Calculated properties

Within LAK, Cd2PbS4Sn (Pmmm, No. 47) is found to have a density of electronic states g(E) within roughly 0.2 eV on either side of the Fermi level of 0.128 states/eV per atom.
Cd3PbTe4 (Pm-3m, No. 221) was studied in optB88-vdW, where its density of electronic states g(E) within roughly 0.2 eV on either side of the Fermi level equals 0.299 states/eV per atom.
La2NBi (P4/nmm) was studied in r2SCAN, where its density of electronic states g(E) within roughly 0.2 eV on either side of the Fermi level equals 0.080 states/eV per atom.
Within r2SCAN, AuNi2Sn (F-43m, No. 216) is found to have a density of electronic states g(E) within roughly 0.2 eV on either side of the Fermi level of 0.583 states/eV per atom and a mean Fermi velocity ⟨vF⟩ of 6.178 10⁵ m/s.
Within SG4, F6HPd (C2/m, No. 12) (biaxial ε∥ = +0.75%, (001) plane) (remark: doubtful: the average over energy may be far from the value at the Fermi level itself, and can even change the other way) is found to have a density of electronic states g(E) within roughly 0.2 eV on either side of the Fermi level of 0.757 states/eV per atom.
Within r2SCAN+rVV10, Sc2Rh4ZnAl (R-3m) (on the lattice of Sc2Rh4ZnSn) is found to have a density of electronic states g(E) within roughly 0.2 eV on either side of the Fermi level of 0.319 states/eV per atom.
Within rev-vdW-DF2, ReSTe (P63mc, No. 186) is found to have a density of electronic states g(E) within roughly 0.2 eV on either side of the Fermi level of 0.810 states/eV per atom, an isotropic shear modulus μ (Hill approximation) of 27.35 GPa, a Hill-averaged Young's modulus of 69.35 GPa, a c11 of 127.6 GPa, a c12 of 27.14 GPa and a c13 of 29.50 GPa.
Within optPBE-vdW, Mo4Ta3V2 (P-3m1, No. 164) (remark: doubtful) is found to have a density of electronic states g(E) within roughly 0.2 eV on either side of the Fermi level of 0.783 states/eV per atom.
InNi2PdSb (P3m1, No. 156) (biaxial ε∥ = +3%, (0001) plane) was studied in HSE06, where its density of electronic states g(E) within roughly 0.2 eV on either side of the Fermi level equals 0.389 states/eV per atom, its E_strain equals 24.98 meV atom⁻¹ and its mean biaxial stress (tension positive) equals 7.646 GPa.
NiCoSn4 (I422) was studied in MVS, where its density of electronic states g(E) within roughly 0.2 eV on either side of the Fermi level equals 0.367 states/eV per atom.
Within SOGGA, CoTa (Pm-3m, No. 221) (biaxial ε∥ = -2%, (001) plane) (remark: not the ground state) is found to have a density of electronic states g(E) within roughly 0.2 eV on either side of the Fermi level of 1.371 states/eV per atom, a mean Fermi velocity ⟨vF⟩ of 3.091 10⁵ m/s, an electron spin polarization in an energy window around EF of -10.69 %, a max. atomic spin moment ms of 0.938 Bohr magnetons, a MAE (positive for easy axis) of 0.488 meV atom⁻¹ and a MAE density (easy axis if positive) of 5.623 MJ/m³.
RhTi (P4/mmm, No. 123) (+4.5% shear deformation between [100] and [001]) was studied in HSE06, where its density of electronic states g(E) within roughly 0.2 eV on either side of the Fermi level equals 0.737 states/eV per atom.
Within SOGGA, ReS3Se3V2 (Cm, No. 8) (keeping the Mo2ReS3Se3 lattice) is found to have a density of electronic states g(E) within roughly 0.2 eV on either side of the Fermi level of 0.322 states/eV per atom, an electron spin polarization in an energy window around EF of -28.86 % and a max. atomic spin moment ms of 0.469 Bohr magnetons.
Within r2SCAN, La2PtLi (Pmc21) (on the lattice of La2PtPd) is found to have a density of electronic states g(E) within roughly 0.2 eV on either side of the Fermi level of 0.929 states/eV per atom.
Au2Ga4In (C2/m, No. 12) was studied in optB88-vdW, where its density of electronic states g(E) within roughly 0.2 eV on either side of the Fermi level equals 0.344 states/eV per atom.
Within LDA, AgF5Rb2 (P4/mmm, No. 123) (-1.5% [100] uniaxial strain, lateral dimensions fixed) is found to have a density of electronic states g(E) within roughly 0.2 eV on either side of the Fermi level of 0.539 states/eV per atom, an E_strain of 0.550 meV atom⁻¹ and an applied uniaxial stress (σ > 0 for tension) of -0.924 GPa.